Computed values

* (1 1 0) Ti3Pb2O8 surface (C2/m, no. 12), thickness t = 5.3 Å: MACE-MPA-0 (machine-learned potential) surface formation energy 0.5 J m⁻²
* (0 1 0) CuAl surface (P2_1/m, no. 11), thickness t = 6.0 Å: MS-PBEl (remark: doubtful: it includes the strain energy of another functional's geometry) surface formation energy 1.4 J m⁻²
* (10-11) Al2Y4La surface (R-3m, no. 166), thickness t = 13.5 Å: HSE12s (remark: doubtful: it includes the strain energy of another functional's geometry) surface formation energy 1.0 J m⁻²
* (0001) Cu3Zr surface (P6_3/mmc, no. 194), thickness t = 6.3 Å: r2SCAN meta-GGA surface formation energy 1.9 J m⁻²
* PtAu4 (I4/m), (101) surface, 6.9 Å film: AM05 (remark: doubtful: it includes the strain energy of another functional's geometry) surface formation energy 1.7 J m⁻²
* (11-20) VNbLi2Se4 surface (P-6m2, no. 187), thickness t = 6.8 Å: r2SCAN meta-GGA (remark: doubtful: it includes the strain energy of another functional's geometry) surface formation energy 1.0 J m⁻²
* (1 1 0) SnCoRuMn surface (F-43m, no. 216), thickness t = 4.3 Å: DFT (PBEsol) surface formation energy 1.9 J m⁻²
* (1 1 0) Sn2InAg surface (P4/mmm, no. 123), thickness t = 4.7 Å: r2SCAN meta-GGA surface formation energy 0.5 J m⁻²
* (1 0 0) CuIr surface (C2/m, no. 12), thickness t = 10.7 Å: DFT-LDA (remark: doubtful: it includes the strain energy of another functional's geometry) surface formation energy 2.6 J m⁻²
* (0 1 0) ZrHfGe2 surface (Pmc2_1, no. 26), thickness t = 16.0 Å: HSE06 hybrid DFT (remark: doubtful: it includes the strain energy of another functional's geometry) surface formation energy 2.3 J m⁻²
* (1 1 0) AcOH surface (F-43m, no. 216), thickness t = 6.2 Å: SCAN (remark: doubtful: it includes the strain energy of another functional's geometry) surface formation energy 0.8 J m⁻²
* Hf2GaN (R3m), (11-20) surface, 4.8 Å film: PET-MAD-S 1.6 (machine-learned potential) surface formation energy 2.0 J m⁻²
* (1 0 1) InRh2Hf2 surface (P4/mbm, no. 127), thickness t = 10.3 Å: HSEsol (remark: doubtful: it includes the strain energy of another functional's geometry) surface formation energy 2.0 J m⁻²
* (1 0 1) ScYAs surface (P4/nmm, no. 129), thickness t = 10.8 Å: r2SCAN meta-GGA surface formation energy 1.6 J m⁻²
* KPbP (P63mc), (11-20) surface, 8.3 Å film: HISS (remark: doubtful: it includes the strain energy of another functional's geometry) surface formation energy 0.5 J m⁻²
* (0 0 1) InBiSe3 surface (Pnma, no. 62), thickness t = 13.5 Å: DFT-LDA (remark: doubtful: it includes the strain energy of another functional's geometry) surface formation energy 0.2 J m⁻²
* (1 0 0) Al2Ga3P3Sb2 surface (Imm2, no. 44), thickness t = 8.1 Å: DFT (PBEsol) surface formation energy 0.7 J m⁻²
* Ca4Pt2Pd (R-3m), (0001) surface, 7.9 Å film: SevenNet-0 (machine-learned potential) surface formation energy 0.4 J m⁻²
* SnTaNbO6 (Cm), (010) surface, 3.8 Å film: MACE-MPA-0 (machine-learned potential) surface formation energy 0.5 J m⁻²
* (1 1 0) ZnIr2Sc3 surface (P4/mmm, no. 123), thickness t = 9.0 Å: r2SCAN meta-GGA surface formation energy 1.7 J m⁻²
* (10-11) GaAg2Ca4 surface (R-3m, no. 166), thickness t = 8.8 Å: DFT-LDA (remark: doubtful: it includes the strain energy of another functional's geometry) surface formation energy 0.9 J m⁻²
* Ca2Zn3Ge (Pmc21), (110) surface, 3.8 Å film: HISS (remark: doubtful: it includes the strain energy of another functional's geometry) surface formation energy 1.1 J m⁻²
* (1 0 0) calcium hexafluorotitanate surface (C2/m, no. 12), thickness t = 8.2 Å: SevenNet-l3i5 (machine-learned potential) surface formation energy 0.3 J m⁻²
* Al4N3P (P3m1), (11-20) surface, 4.9 Å film: PET-MAD-S 1.6 (machine-learned potential) surface formation energy 1.4 J m⁻²